Computed values

r2SCAN predicts that a (110)-oriented surface of WPt3Cu2 [P4/mmm] (5.9 Å thin film) has an electronic DOS in a window of about ±0.2 eV centered on the Fermi energy of 0.675 states/eV per atom.

PBEsol gives a (10-10) surface slab of AuBi (around 12 angstroms thick, outermost bismuth swapped out for lead) an electronic DOS in a window of about ±0.2 eV centered on the Fermi energy of 0.374 states/eV per atom.